0.5 ML O(3-fold hollow)/Mo(110)-(2×1), surface O atom (bonded to 3 Mo, and to Ru of the adsorbate; 0.1 Å above the adsorbate-free surface's top heavy atom) beside reacted tricarbonyl(1,3-cyclohexadiene)ruthenium (split into C8H8O2Ru (on Mo and O) and CO (on Mo)), coverage 0.89 per nm² by r2SCAN+rVV10 (remark: other products may be lower) → shortest bond length O-Mo 2.05 Å, longest bond length O-Mo 2.16 Å, bond length O-Ru (to the adsorbate) 2.20 Å